DFT results

| Formula | System | Functional | Remark | Result |
|---|---|---|---|---|
| defect complex of C_O and F near the interface of amorphous SiO₂ on amorphous InGaZnO₄ | 4.0 Å into the amorphous InGaZnO4 from interface 1 | HSE06 hybrid DFT | one site in one model; one charge is only metastable; the glass itself may hold the carrier; includes a wider rearrangement of the stack; an unsure charge correction; this method missed its lab check | Fermi level above the amorphous InGaZnO₄ VBM at which charge states +5 and +3 have equal formation energy 3.19 eV |
| defect complex of N_O and H near the interface of amorphous Al₂O₃ on amorphous InGaZnO₄ | 0.6 Å into the amorphous InGaZnO4 from interface 2 | HSE06 hybrid DFT | one site in one model; a metastable level; the glass itself may hold the carrier; the passivant doesn't stay bonded at the defect; includes a wider rearrangement of the stack; an unsure charge correction; this method missed its lab check | Fermi level above the amorphous InGaZnO₄ VBM at which charge states +6 and +5 have equal formation energy 1.98 eV; Fermi level above the amorphous InGaZnO₄ VBM at which charge states +4 and +3 have equal formation energy 2.26 eV; Fermi level above the amorphous InGaZnO₄ VBM at which charge states +3 and +2 have equal formation energy 0.90 eV |